clean (0001) surface of β-Si3N4, Mo atom (in C5MoO5; bonded to 5 C, and to N and Si of the surface) of reacted Mo(CO)6 (split into C5MoO5 (on N and Si) and CO (on N and Si)), surface concentration Γ = 0.67 nm⁻² | r2SCAN+rVV10 (remark: the surface is metastable, as it has a lower form; other products may be lower) | shortest bond length Mo-C: 1.97 Å | longest bond length Mo-C: 2.46 Å | bond length Mo-N (to the surface): 2.33 Å | bond length Mo-Si (to the surface): 2.51 Å | height above the adsorbate-free surface's top heavy atom: 1.6 Å